{"compound": "Sn3SSe3Te2", "system": "sheet", "method": "r²SCAN+rVV10", "calculated direct band gap [eV]": 0.273}
{"compound": "Ni3Sn-type LaAl3", "method": "GGA-PBEsol", "V/N [Å3/atom]": 22}
{"compound": "RuCo", "space_group": "P3m1", "method": "r²SCAN+rVV10", "N(E) within ~0.2 eV of E_F [states/eV per atom]": 0.923, "spin polarization around the Fermi energy [%]": -13.00, "maximum atom-resolved spin moment [Bohr magnetons]": 1.847}
{"compound": "monoclinic La2YLuO6", "space_group": "Pm", "system": "+3% uniaxial strain along [100]", "method": "GGA-PBE", "remark": "doubtful", "m_h* (harmonic average over directions) [mₑ]": 2.610}